Calculated properties

Formula, Symmetry, Case, Functional, Remark, γ_surf [J m⁻²]
thallium thorium telluride Tl2ThTe3, "Fddd, no. 70", (010) surface, r²SCAN+rVV10, -, 0.39
Sn5Zn12Si7N24, "P1, no. 1", (3-11) surface, r²SCAN+rVV10, may be polar, 2.13
InAlBr4, Pnna, (101) surface, r²SCAN, -, 0.06
Mo5SiAs2, I4/mcm, (211) surface, r²SCAN, -, 1.61
GaSn2Bi intermetallic, "I-42d, no. 122", (112) surface, r²SCAN+rVV10, -, 0.56
FeB, I41/amd, (110) surface, r²SCAN, -, 2.21
HfSe2O6, "Pa-3, no. 205", (111) surface, r²SCAN+rVV10, -, 0.51
radium phosphide Ra2P, "I-42d, no. 122", (001) surface, r²SCAN+D4, -, 0.45
Be5Sb2Te4, "C222_1, no. 20", (150) surface, r²SCAN+rVV10, -, 0.54
Li3SbSe4, "Pmn2_1, no. 31", (010) surface, r²SCAN+rVV10, -, 0.30
Li2PtSn intermetallic, "F-43m, no. 216", (111) surface, r²SCAN, -, 0.80
molybdenum nickel boride Mo3Ni20B6, "Imm2, no. 44", "(101) surface, no spin", r²SCAN, -, 2.68